Calculated properties

Formula; Symmetry; Case; Functional; V/N [Å3/atom]
FePtNi; P3m1; -1% isotropic strain within the (0001) plane; PW91; 13.0